crystal & symmetry & case & theory & remark & top optical phonon [cm⁻¹] \\
\hline
Cr$_3$N$_2$ (chromium nitride) & R$\bar{3}$m & on the lattice of Mo3N2 & PBEsol & without LO-TO splitting & 485 \\
TiRhCu intermetallic & C2/c & +4.5% biaxial strain in the (010) plane & r2SCAN & without LO-TO splitting & 265 \\